Task: estimate the harmonic transition-state theory on rev-vdW-DF2 result for the reaction P2* → 2 P* on Al-terminated Al3Ti(110) (remark: this method missed its lab check on barriers).
Answer: log10 k_fwd (s⁻¹) at 200 °C 8.8, log10 k_fwd (s⁻¹) at 300 °C 9.5, log10 k_fwd (s⁻¹) at 400 °C 10.0 and log10 of the site-normalized backward rate constant in s⁻¹ at unit coverages, 300 °C 11.4

Q: What does ωB97M-V//ωB97X-D3(BJ) give for the gas-phase dissociation nPrCOOH⁺ (rearranged) → CH3CH2CH2CO2⁺ (as loosely held pieces) + H (parent molecule: butyric acid) (remark: not checked against measurements)?
A: The reaction energy for dissociation at 0 K is 1.54 eV.

Q: What does ωB97M-V//r²SCAN+rVV10 give for H2O adsorbed on a freestanding MoS2 monolayer with one S vacancy per 16 top-layer S sites (adsorbed without dissociation, 0.72/nm²) (remark: not checked against measurements)?
A: The E_slab+ads − E_slab − E_ads,free is -0.22 eV.

Q: What does transition-state theory on rev-vdW-DF2//r²SCAN+rVV10 give for the reaction [C6H5N]H* + HfCl4 → [C6H5N]HfCl3* + HCl at a full inhibitor layer of aniline (bound by aniline + OH* → C6H6N* + H2O; 3.6 per nm²) on w-CoO(0001) with a bridging OH density of 5.7 × 10¹⁴ cm⁻² (Co native oxide model) (1.40 nm² supercell, gas pressure 10 Pa) (remark: not checked against measurements; from a constrained structure, not a true saddle; the products lie above the transition state; this method nearly closes the oxide's gap; with estimated vibrations)?
A: The common logarithm of the forward reaction rate coefficient (per second, from the adsorbed state) at 250 °C is -21.7.

Task: estimate the r²SCAN ΔSCF on r²SCAN+rVV10 geometries result for a surface Co atom (bonded to 7 Si, and to N of the adsorbate; 0.5 Å below the adsorbate-free surface's top heavy atom) beside intact adsorbed NH2 on bare CoSi2(111), ending in a Si-Co-Si trilayer (coverage 0.91 per nm²) (remark: its lab check passed, but had no case like this).
Answer: Co 2p3/2 binding energy shift relative to the substrate peak -0.20 eV, initial-state part of BE(Co 2p3/2) − BE(substrate Co 2p3/2) 0.00 eV and final-state contribution to the Co 2p3/2 core-level shift relative to the substrate peak -0.20 eV

Q: What does r²SCAN ΔSCF on r²SCAN+rVV10 geometries give for a C atom (in C6H15O3Si; bonded to 2 H, O and C; C-O 1.44 Å, C-C 1.51 Å; one of 2 alike) of the adsorbed product of the step O-H* + Si(OEt)4 → O-Si(OEt)3* + EtOH on amorphous InGaZnO4 surface at a coverage of 6.9 OH per nm² (adsorbed at a surface density of 0.86 × 10¹⁴ per cm²) (remark: its lab check passed, but had no case like this; one small patch, and a learned potential made the glass; the surface is metastable, as it has a lower form; the product may have lower forms)?
A: The C 1s binding energy (referenced to the vacuum level of the adsorbate-free surface, calibrated to one measured line) is 291.53 eV.

Q: What does r²SCAN-D4//ωB97X-D3(BJ) give for the product complex of the gas-phase ligand exchange RhCl3 + AlH3 → RhHCl2 + AlH2Cl (singlet) (remark: not checked against measurements; a ground state's spin is unsure)?
A: The 298 K enthalpy referenced to the isolated reactants is -460.6 kJ/mol.

Task: estimate the transition-state theory on r²SCAN+rVV10 result for the reaction SiH3CH3(g) → SiH2CH3* + H* (dissociative adsorption) at the two atoms of the upper terrace's last dimer (bare Si and bare Si) on clean Si(001)-2×1 with rebonded SB steps (4.73 nm² cell) (remark: this method missed its lab check on barriers; a structure isn't fully relaxed; the steps were kept buckled, though a level form with spins is lower in some methods).
Answer: log10 k (s⁻¹) for barrier crossing from the adsorbed state, 400 °C 10.6, log10 k (s⁻¹) for barrier crossing from the adsorbed state, 600 °C 10.9, log10 k (s⁻¹) for barrier crossing from the adsorbed state, 800 °C 11.2 and log10 k (s⁻¹) for barrier crossing from the adsorbed state, 1000 °C 11.3

Q: What does spin-polarized r²SCAN+rVV10 on geometries relaxed without spin give for a ferroelectric Pca2_1 Hf0.5Zr0.5O2(001) film sandwiched between O-terminated RuO2(100) electrodes under short-circuit conditions (8 cation planes thick, ordered alloy, rutile RuO2 strained to fit the film, abrupt single-domain model, polarization counted from cubic fluorite) (remark: the same calculation in r2SCAN+rVV10 missed its lab check; sensitive to spin; includes any change in the interface's bonding)?
A: The switching-induced shift of the electron injection barrier (P away from minus toward the electrode) is 1.72 eV.

Task: estimate the PBEsol + defect scattering theory result for off-center O_Al in RhAl (Pm-3m) (remark: not checked against measurements; may not be converged with the cell's size).
Answer: dilute-limit defect resistivity per at.% 35.1 μΩ cm per at.%

Task: estimate the optB88-vdW//rev-vdW-DF2 result for the reaction N(CH3)3* → CH3N(CH2)CH3* + H* on Al/Ni-terminated NiAl(110) (remark: not checked against measurements).
Answer: reaction energy relative to isolated adsorbed species, without coadsorbate interactions 0.58 eV

Task: estimate the PBEsol ΔSCF on r²SCAN geometries result for the (V_{In} + H_{i}) complex in CuAu-I ordered In0.5Ga0.5As (P-4m2) (In and Ga in alternate (001) planes (the real alloy is mostly random), charge -2, atom: As with 1 H at 1.51 Å, 2 Ga at 2.49 Å and 1 In at 2.64 Å, 1.5 Å from the defect) (remark: such values missed their lab check; one k-point can split like atoms by about 0.3 eV).
Answer: ΔBE(As 3d) vs. defect-free bulk -0.02 eV